Computed values

* monoclinic SnGeS$_2$Se$_2$ in Cm, monoclinic, two-dimensional (2D) nanosheet, thickness of 2 layers: rev-vdW-DF2 theoretical smallest direct gap 0.251 eV
* monoclinic Hg$_6$SeTe$_5$ in P2, monoclinic, iodine substituting for tellurium (I$_\text{Te}$) (site 1 of 3), on 1 of 10 sublattice sites: DFT (r2SCAN) theoretical widest gap near the Fermi level 0.392 eV, theoretical gap between filled and empty levels 0.000 eV
* tetragonal Nb-Pd-Cu compound NbPd$_6$Cu in P4/mmm, tetragonal: DFT (r2SCAN) lattice constant a 3.906 Å, lattice constant c 7.733 Å
* SrMg2Au4Al in R-3m, (10-10) surface, 5.2 Å film: DFT (r2SCAN) mean distance to the nearest neighbour 2.691 Å, distance between the film's outermost nuclei 6.024 Å, shortest distance between two atoms 2.497 Å
* trigonal titanium tantalum niobium carbide Ti$_2$TaNbC$_2$ in P3m1, trigonal, neutral niobium interstitial (Nb$_\text{i}$), 48 atoms per supercell, pure elements as reference: r²SCAN+SOC (remark: doubtful: it includes the strain energy of another functional's geometry) defect formation energy 3.6 eV
* tetragonal barium copper germanide BaCuGe$_3$ in I4mm, tetragonal, lanthanum substituting for barium (La$_\text{Ba}$), on 1 of 5 sublattice sites: DFT (r2SCAN) (remark: doubtful) substitution energy -0.4 eV
* AgZn2GaSe4 in Pm: r²SCAN+SOC theoretical gap between filled and empty levels 0.039 eV
* monoclinic AcHO$_2$(100) slab in P2$_1$/m, monoclinic, 13.0 Å thin film: DFT (r2SCAN) electron affinity 1.2 eV